[DD-PBE0 on HSE06 geometries] diamond cubic Si (Fd-3m), Au on Si's site next to interstitial F, charge +1, spin 1/2, about Cs symmetry, nucleus: Au with 6 Si at 2.44 to 2.91 Å and 1 F at 2.57 Å, part of the defect, 2.46 Å from the atom with the most spin (remark: transition-metal guests' couplings missed their lab check): ¹⁹⁷Au isotropic hyperfine coupling constant = -52.5 MHz, ¹⁹⁷Au hyperfine anisotropy parameter (A_∥ − a_iso)/2 = 13.3 MHz